At the r2SCAN level, a Ga atom (bonded to 4 O; 2.63 Å from the defect) at interstitial H (charge +1; as a hydroxyl; nearest metals Ga at 2.3 Å, Ga at 2.6 Å, In at 2.7 Å, Zn at 3.0 Å and Ga at 3.2 Å) in amorphous mixed oxide of indium, gallium and zinc in the atomic proportions 1:4:1 (remark: not checked against measurements; a learned potential made the glass; without the cell's charged background, about 0.2 eV higher per unit of positive charge; with the core hole its sign may differ) shows a Ga 1s binding energy shift in the initial-state approximation, relative to the Ga mean in the pristine film of 0.45 eV and a Ga 1s binding energy shift without final-state effects, relative to the same atom in the absence of the defect of 0.27 eV.
At the r2SCAN level, a N-on-O substitution complexed with an Al vacancy (NO–VAl) in alpha-Al2O3 (R-3c, no. 167) (charge -3, C1 symmetry, atom: the defect's N, with 3 Al as neighbours) shows a highest local vibrational mode (LVM) frequency with only this atom allowed to move of 829 cm-1, a middle principal Einstein frequency of the atom with the rest of the lattice held fixed of 662 cm-1 and a lowest vibrational wavenumber from the single-atom partial Hessian (all other atoms frozen) of 433 cm-1.
According to RPBE on r2SCAN geometries, the Al PKA in cubic AlSb (F-43m, no. 216) (9.95 eV transferred to an atom coordinated to 4 Sb, single event, 144 atoms per cell, 0 K, initial momentum along [0.27 -0.77 1], 48° off the direction to a bonded atom, Al lying 4.2 Å downrange at a lateral offset of 1.1 Å) (remark: not checked against measurements) has a stored energy of the relaxed damage of 3.89 eV.
At the r2SCAN level, an In atom (bonded to 5 O; to 4 O without the defect; 2.59 Å from the defect) at interstitial H (charge -1; as a hydroxyl; nearest metals In at 2.3 Å, In at 2.6 Å, In at 2.7 Å, In at 2.9 Å and In at 3.0 Å) in In2O3 (amorphous) (remark: not checked against measurements; a learned potential made the glass; metals trap two of the electrons, and in HSE06 such forms are almost never as stable as charge +1; includes a lasting rearrangement of the glass; without the cell's charged background, about 0.2 eV higher per unit of positive charge; with the core hole its sign may differ) shows an In 1s binding energy shift in the initial-state approximation, relative to the In mean in the pristine film of 0.41 eV and an In 1s binding energy shift without final-state effects, relative to the same atom in the absence of the defect of -0.18 eV.
At the PBEsol ΔSCF on r2SCAN+rVV10 geometries level, a C atom (bonded to 3 F and C; C-F 1.33 to 1.35 Å, C-C 1.53 Å) of intact adsorbed hexafluoroacetylacetone (enol) on bare Pt(111) (coverage 0.94 per nm²) (remark: its lab check passed, but had no case like this) shows a C 1s BE (vs. EF, one-point calibration to experiment) of 290.71 eV.
According to harmonic transition-state theory on RPBE//rev-vdW-DF2, the reaction Mo(N(CH3)2)4* → Mo(N(CH3)2)3* + N(CH3)2* on Mo(321) precovered with 3.0 N(CH3)2 per nm² (surface cell area 1.67 nm²) (remark: may be too fast, as any rise to the separated fragments isn't counted) has a decadic logarithm of the reactive sticking coefficient at 300 °C in the absence of blocking by the layer of -39.7.
At the PBEsol on HSE06 geometries level, a La-on-Hf substitution complexed with a P-on-Si substitution (LaHf–PSi) in zircon-type HfSiO4 (charge +1, spin 1/2, about C2v symmetry, nucleus: Hf with 8 O at 2.08 to 2.34 Å, 2.15 Å from the atom with the most spin, mean of 2 alike) (remark: not a gapped ground state in this method) shows a Voronoi atomic spin population ρ of -0.003 electrons.
According to ωB97X-D3(BJ), the reactant complex of the gas-phase abstraction Pt(acac)2 + NH2 → Pt(CH3C(O)CHC(CH2)O)(acac) + NH3 (doublet; acac: acetylacetonate) has an entropy with respect to the infinitely separated reactants (298 K, 1 bar) of -90.7 J/(mol K), a Hirshfeld fragment charge (first reactant) of 0.04 e and a net spin population (α − β) on the first reactant moiety of 0.02.
At the r2SCAN on HSE06 geometries level, an Al-on-Mg substitution complexed with a Ti-on-Mg substitution (AlMg–TiMg) in MgO (defect charge 0, electron spin 3/2, point symmetry close to C_2v) shows a total aluminum spin population of 0.01 electrons, a total magnesium spin population of 0.30 electrons, a total oxygen spin population of 0.53 electrons and a total titanium spin population of 2.15 electrons.
At the PBEsol (partly with r2SCAN force constants) + T-matrix and Boltzmann transport level, Cr on Zn's site in wurtzite ZnO (P63mc) (charge +2, 2 unpaired electrons, no free-carrier scattering, 1e20 defects/cm³, averaged over directions) (remark: the same calculation in r2SCAN missed its lab check on dopants that give free carriers; leaves out scattering by the defect's spin or reorientation) shows a lattice thermal conductivity κL at 300 K in the mass-only approximation for defect scattering of 45.8 W m⁻¹ K⁻¹.
According to transition-state theory with Eckart tunneling on r2SCAN-D4//ωB97X-D3(BJ), the gas-phase abstraction Ir(acac)(cod) + CH3 → Ir(CH3C(O)CHC(CH2)O)(cod) + CH4 (acac: acetylacetonate, cod: 1,5-cyclooctadiene) (remark: not checked against measurements) has a log₁₀[k∞(100 °C)/(cm³ molec⁻¹ s⁻¹)] of -15.3, a log₁₀[k∞(200 °C)/(cm³ molec⁻¹ s⁻¹)] of -14.9, a log₁₀[k∞(300 °C)/(cm³ molec⁻¹ s⁻¹)] of -14.5 and a log₁₀[k∞(400 °C)/(cm³ molec⁻¹ s⁻¹)] of -14.2.
According to HSE06 ΔSCF on r2SCAN+rVV10 geometries, a C atom (in CH4InO; bonded to 3 H and In) of the adsorbed product of the step O-InMe2* + H2O → O-InMe(OH)* + CH4 (earlier: InMe3 binds at O-H and loses Me as CH4) on hydroxylated rutile SnO2(110), with 4.7 terminal OH and 4.7 bridging OH per nm² (coverage 0.78 per nm²) (remark: its lab check passed, but had no case like this; the product may have lower forms) has a C 1s binding energy (referenced to the vacuum level of the adsorbate-free surface, calibrated to one measured line) of 289.90 eV.
Measurements on Co (Fm-3m) find a mean surface energy of 2.282 J/m² (high temperature, near melting point). At the RPBE on rescaled PBEsol geometries level, a (553)-oriented surface of cubic Co (Fm-3m, no. 225) (miscut from (111), without reconstruction) (remark: not checked against measurements) shows a surface energy σ of 2.04 J m⁻².
At the HISS level, near-interfacial V_O in Si0.75Ge0.25(001)/SiO2/HfO2 (Si0.75Ge0.25 pseudomorphic to Si) (0.3 Å into the Si0.75Ge0.25 from interface 1, the upper (001) face of Si0.75Ge0.25 against SiO2, total charge 0, reaction: Si-Si + H2S → Si-SH + H-Si) (remark: one path at one site in one model; an end point may not be fully relaxed; more than one step, with one saddle converged; not checked against measurements) shows an apparent reaction barrier measured from the isolated neutral site and gaseous H2S of 1.37 eV.
According to optB88-vdW on rev-vdW-DF2 geometries, an ordered monolayer of the carboxylic acid C12H24O3 (R-COOH → RCOO* + H*, R = 11-hydroxyundecyl, H* on a surface anion) on bare rutile TiO2(110) (2.61 molecules per nm², 1 per cell) (remark: this kind of calculation missed its lab check; sensitive to the slab's thickness; such changes were mostly too negative) has a work function shift ΔΦ on coating (vacuum-level step, excluding band bending) of -1.21 eV.
At the r2SCAN+rVV10 level, a gain peak (mostly the C-H stretch of CH bonded to two C and W) in the infrared difference spectrum (after less before, reacting groups only, field normal to the surface, 20 cm-1 line width) of the step aniline → NHPh* + H* (aniline dissociates at a bond to H) on clean W(110) surface (cell area 1.1 nm²) (remark: such values missed their lab check in r2SCAN+rVV10; the product may have lower forms) shows a harmonic normal-mode frequency of 3112 cm-1.
At the r2SCAN level, a free-standing 1.07 nm thick (10-11) film of VSi2 (P6222) (23 atomic layers, both faces Si-terminated and cut 0.60 Å above the next Si layer) (remark: not checked against measurements; magnetic here, unlike the bulk, perhaps spuriously) shows an excess energy with respect to bulk at 0 K with diamond-cubic silicon as the reference for surplus atoms of 0.320 eV/atom and a surface energy per nominal area at 0 K (excess atoms referenced to diamond-cubic Si) of 2.20 J m⁻².
At the PBEsol on r2SCAN geometries level, Ir diffusion by exchange with a vacancy in cubic HfC (Fm-3m, no. 225) (substitutional on the Hf site, paired with a Hf vacancy, chemical potentials limited by the elemental phases or spontaneous vacancy formation, competing compounds neglected) (remark: the same calculation in r2SCAN missed its lab check; diffusion in real samples may be far faster) shows a Hf-rich activation energy for diffusion via equilibrium vacancies of 12.40 eV and a C-rich activation energy for diffusion via equilibrium vacancies of 11.19 eV.
According to optB88-vdW//rev-vdW-DF2, CH3OH adsorbed on Rh(111) with an F precoverage of 9.9 nm⁻² (surface cell area 1.01 nm²) (remark: the same calculation in rev-vdW-DF2 missed its lab check on clean surfaces) has an adsorbate binding energy (negative = attractive) of -1.67 eV and a change in adsorption energy relative to the clean surface (positive = weaker binding) of -0.97 eV.
According to r2SCAN, an O vacancy with added H near the interface of Al2O3 on In-terminated InAs(001) (0.4 Å into the amorphous Al2O3 from interface 1, the upper cation-terminated (001) face of InAs against Al2O3) (remark: one site in one model; one charge is only metastable; the passivant doesn't stay bonded at the defect; includes a wider rearrangement of the stack; its depth differs with its charge; the same calculation in HSE06 missed its lab check) has an ε(+3/+1) − E_VBM, InAs of -0.30 eV.
According to r2SCAN, F interstitial in low-density amorphous InGaZnO4 (5.24 g/cm³) (remark: a learned potential made the glass; not checked against measurements; a lower hop is often missed; one hop doesn't show how mobile it is) has a σ(Ea) over sites, lowest single hop of F, q = -1 of 0.44 eV.
According to LAK on r2SCAN geometries, an O atom (bonded to 2 In and 2 Zn; 3.05 Å from the defect) at an O vacancy (charge 0; the missing O was bonded to 3 In and 1 Zn; nearest metals Zn at 1.6 Å, In at 2.0 Å, In at 2.0 Å, In at 2.9 Å and In at 3.1 Å) in amorphous In-Zn mixed oxide with a molar In-to-Zn ratio of 1:1 (remark: such values missed their lab check; a learned potential made the glass) has a ¹⁷O quadrupolar coupling constant C_Q of -3.01 MHz.
At the LAK on r2SCAN geometries level, a Ga atom (with a share of the trapped electrons; neighbours O at 1.97, 1.97, 2.04 and 2.08 Å; nearest metal Ga at 2.44 Å; 2.24 Å from the defect) at interstitial H (charge -1; as a hydroxyl; nearest metals Ga at 2.2 Å, Zn at 2.5 Å, Ga at 2.5 Å, Ga at 2.7 Å and Ga at 3.1 Å) in amorphous Ga-Zn oxide (Ga:Zn = 5:1) (remark: such values missed their lab check; a learned potential made the glass; metals trap two of the electrons; includes a lasting rearrangement of the glass) shows a quadrupole interaction constant C_Q of the ⁷¹Ga nucleus of -24.6 MHz and an electric-field-gradient (EFG) asymmetry η of 0.71.
According to r2SCAN+rVV10, an unsupported (101) nanosheet comprising 8 cationic layers of orthorhombic Pca21-HfO2 (polar c axis, coverage of 3 HCl per 36 Å² on each face) (remark: not checked against measurements; it may have no barrier to the lower form; sensitive to the arrangement of H; only metastable) has a vacuum level on the side the polarization points toward minus that on the opposite side of -0.60 eV.
At the PBEsol on HSE06 geometries level, a Hf-on-Y substitution (HfY) in cubic Y2O3 (Ia-3, no. 206) (q = 0, S = 1/2, 6-fold coordinated Y site with a mean O–Y distance of 2.28 Å, approximate C1 symmetry) shows a total hafnium spin population of 0.01 electrons, a total oxygen spin population of 0.41 electrons and a total yttrium spin population of 0.59 electrons.
At the PBEsol level, the band of the symmetric C-H stretch of CH3 bonded to Si (3 modes per cell) at the reacting site before the step O-SiMe3* + AlMe2(OiPr) → O-AlMe(OiPr)* + SiMe4 (earlier: SiMe3(NMe2) binds at O-H and loses NMe2 as HNMe2) on α-cristobalite SiO2(101) with 4.9 single silanols per nm² (1.6 nm² cell) (remark: not checked against measurements; rough, from few k-points) shows an infrared intensity per cell, sum of the two in-plane polarizations of 7.0 km/mol.
According to HSE06 on r2SCAN+rVV10 geometries, Ca-substituted polar orthorhombic Hf0.5Zr0.5O2 with Ca on 6.25% of cation sites and 3.12% of the O sites vacant to compensate it ((111) film, biaxial strain ε = 0%, one Hf15Zr15Ca2O62 quasirandom cell, lowest-lying unconstrained +P to −P path found, 32 f.u.) has a calculated Eg (at the transition state) of 5.15 eV.
According to r2SCAN, an ordered alloy with C substituting for 1 of 8 P atoms in InP (F-43m, no. 216) (cell formula In8P7C, SG F-43m, charge 0) (remark: good to about 1 Å³) has a volume change per C atom relative to the pure host of -21.9 Å3.
According to r2SCAN+rVV10, the reaction Si-H + H2S → Si-SH + H2 of one molecule with one Si-H bond in a-Si:H with 10 at.% H (H12Si108 model) (one 1.5 Å Si–H bond chosen for a low-energy product, attacked Si bonded to 1 H and 3 Si, leaving H bonded to 1 Si) (remark: a learned potential made the glass; some cells of the glass have a lower form) has a ZPE correction to the barrier measured from the separated reactants (free gas and empty glass) of -0.03 eV and a zero-point energy correction to the energy of reaction (from the gas-phase molecule and the empty glass, with the by-product released as free gas) of -0.08 eV.
According to BEEF-vdW on rev-vdW-DF2 geometries, an ordered monolayer of the phosphonic acid C12H11O3P (R-PO(OH)2 → RPO3H* + ½ H2, R = biphenyl-4-yl) on bare Al(111) surface (4.84 × 10¹⁴ molecules/cm², 2 per cell) (remark: not checked against measurements; a thicker slab binds a little more weakly) has an energy of reaction per attached molecule starting from the unfunctionalised substrate and the gas (negative if downhill) of -2.34 eV.
At the BEEF-vdW on rev-vdW-DF2 geometries level, an ordered monolayer of the phosphonic acid C4H11O3P (R-PO(OH)2 → RPO3H* + ½ H2, R = butyl) on clean Ta-terminated θ-TaN(0001) (4.48 × 10¹⁴ molecules/cm², 1 per cell) (remark: not checked against measurements; the uncoated surface has a lower, rebuilt form) shows an energy of reaction per attached molecule starting from the unfunctionalised substrate and the gas (negative if downhill) of -2.84 eV.
At the r2SCAN level, an O atom (bonded to 1 In, 1 Ga and 1 Zn; 3.14 Å from the defect) at an O vacancy with one H 2.6 Å away (charge -1; as H on metal; the missing O was bonded to 3 In; the metals nearest to the vacant site are In at 1.5 Å, In at 2.0 Å, In at 2.3 Å, Ga at 3.1 Å and Zn at 3.2 Å) in amorphous mixed oxide of indium, gallium and zinc in the atomic proportions 2:3:1 (remark: not checked against measurements; a learned potential made the glass; metals trap two of the electrons, and in HSE06 such forms are almost never as stable as charge +1; without the cell's charged background, about 0.2 eV higher per unit of positive charge; with the core hole its sign may differ) shows an O 1s binding energy shift in the initial-state approximation, relative to the O mean in the pristine film of -0.49 eV and an O 1s binding energy shift without final-state effects, relative to the same atom in the absence of the defect of -0.35 eV.